First-principles data

intermetallic NaCd in No. 59, uniaxial [100] strain of -1.2% by WC → average volume per atom 24 Å³ per atom